First-principles data

compound & system & method & remark & total electron-impact ionization cross section at 200 eV [Å²] & total electron-impact ionization cross section at 500 eV [Å²] & total electron-impact ionization cross section at 1000 eV [Å²] \\
\hline
gaseous c-C5F10 & name: decafluorocyclopentane & binary-encounter-Bethe (BEB) theory on Hartree-Fock orbitals with an ωB97M-V threshold & not checked against measurements; its ionization threshold is unsure & 14.4 & 9.80 & 6.32 \\
gaseous HfF3(OH) & name: trifluoro(hydroxo)hafnium & binary-encounter-Bethe (BEB) theory on Hartree-Fock orbitals with an ωB97M-V threshold & not checked against measurements; Hartree-Fock's electronic state may differ from DFT's & 7.18 & 4.75 & 3.02 \\
gaseous RhF5 & name: rhodium pentafluoride & binary-encounter-Bethe (BEB) theory on Hartree-Fock orbitals with an ωB97M-V threshold & not checked against measurements; its ionization threshold is unsure; Hartree-Fock's electronic state may differ from DFT's & 7.63 & 5.25 & 3.40 \\
gaseous BH2(CF3) & name: (trifluoromethyl)borane & binary-encounter-Bethe (BEB) theory on Hartree-Fock orbitals with an ωB97M-V threshold & not checked against measurements & 5.86 & 3.83 & 2.43 \\
gaseous NO3 & name: the neutral radical of the nitrato ligand & binary-encounter-Bethe (BEB) theory on Hartree-Fock orbitals with an ωB97M-V threshold & not checked against measurements; its ionization threshold is unsure & 4.39 & 2.87 & 1.82 \\
gaseous BCl(OH)2 & name: chlorodihydroxyborane & binary-encounter-Bethe (BEB) theory on Hartree-Fock orbitals with an ωB97M-V threshold & not checked against measurements & 6.34 & 3.87 & 2.38 \\
gaseous NiF2 & name: nickel difluoride & binary-encounter-Bethe (BEB) theory on Hartree-Fock orbitals with an ωB97M-V threshold & not checked against measurements; Hartree-Fock's electronic state may differ from DFT's & 4.52 & 3.22 & 2.13 \\
gaseous ZnFCl & name: chlorofluorozinc & binary-encounter-Bethe (BEB) theory on Hartree-Fock orbitals with an ωB97M-V threshold & not checked against measurements & 5.67 & 3.72 & 2.40 \\
gaseous CF3CH2OCF2CHF2 & name: 1,1,2,2-tetrafluoroethyl 2,2,2-trifluoroethyl ether & binary-encounter-Bethe (BEB) theory on Hartree-Fock orbitals with an ωB97M-V threshold & not checked against measurements & 12.9 & 8.64 & 5.53 \\
gaseous YF3 & name: yttrium trifluoride & binary-encounter-Bethe (BEB) theory on Hartree-Fock orbitals with an ωB97M-V threshold & not checked against measurements; Hartree-Fock's electronic state may differ from DFT's & 6.06 & 4.01 & 2.55 \\
gaseous CH2FO & name: fluoromethoxy radical & binary-encounter-Bethe (BEB) theory on Hartree-Fock orbitals with an ωB97M-V threshold & not checked against measurements & 3.99 & 2.58 & 1.63 \\
gaseous BMeF2 & name: difluoro(methyl)borane & binary-encounter-Bethe (BEB) theory on Hartree-Fock orbitals with an ωB97M-V threshold & not checked against measurements & 5.23 & 3.33 & 2.09 \\
gaseous CuF2 & name: copper difluoride & binary-encounter-Bethe (BEB) theory on Hartree-Fock orbitals with an ωB97M-V threshold & not checked against measurements; Hartree-Fock's electronic state may differ from DFT's & 4.69 & 3.33 & 2.21 \\
gaseous CH2FCH2F & name: 1,2-difluoroethane & binary-encounter-Bethe (BEB) theory on Hartree-Fock orbitals with an ωB97M-V threshold & not checked against measurements & 5.75 & 3.68 & 2.31 \\
gaseous BF3(OH2) & name: aquatrifluoroboron & binary-encounter-Bethe (BEB) theory on Hartree-Fock orbitals with an ωB97M-V threshold & not checked against measurements; its ionization threshold is unsure & 5.89 & 3.94 & 2.52 \\
gaseous CrO2F2 & name: difluorodioxochromium & binary-encounter-Bethe (BEB) theory on Hartree-Fock orbitals with an ωB97M-V threshold & not checked against measurements; its ionization threshold is unsure; Hartree-Fock's electronic state may differ from DFT's & 6.31 & 4.26 & 2.74 \\
gaseous BHF2 & name: difluoroborane & binary-encounter-Bethe (BEB) theory on Hartree-Fock orbitals with an ωB97M-V threshold & not checked against measurements & 3.37 & 2.23 & 1.42 \\